Computed values

* gas-phase dissociative ionization e⁻ + ZrCl2(OtBu) → ZrCl2⁺ + OtBu + 2 e⁻: PBE0-D3(BJ)//ωB97X-D3(BJ) (remark: not checked against measurements) thermodynamic threshold energy at 0 K 12.47 eV